With DFT-PBEsol, we obtain for rock salt potassium bromide a lattice constant a of 6.550 Å, a density of 2.812 g/cm³, a mean distance to the nearest neighbour of 3.275 Å and a mean distance from Br to its 6 nearest neighbours of 3.275 Å. As measured, KBr (Fm-3m) has a = 6.598 Å (fcc, 298 K) and a density of 2.7 g/cm³ (298 K).
Calculations on Al at the Si position in wurtzite carborundum (12.5% Al doping, -0.5% biaxial strain in the (0001) plane) with DFT-PBEsol yield a lattice constant a of 3.062 Å, a lattice constant c of 5.118 Å, a mean distance from the doped site to its 4 nearest neighbours of 1.967 Å and a change in volume per atom of 1.225 %.
With DFT-PBE, we obtain for NaCuCl2 in P3m1 a lattice constant a of 4.052 Å, a lattice constant c of 6.843 Å, a density of 2.688 g/cm³, a mean distance to the nearest neighbour of 2.428 Å and a mean distance from Na to its 4 nearest neighbours of 2.633 Å.
With DFT-PBE, we obtain for Ti2AlC MAX phase in P63/mmc a lattice constant a of 3.066 Å, a lattice constant c of 13.74 Å, a density of 3.999 g/cm³, a mean distance to the nearest neighbour of 2.305 Å and a shortest distance between two atoms of 2.108 Å. In the lab, it shows a = 3.04 Å (Cr2AlC type) and a density of 4.11 g/cm³.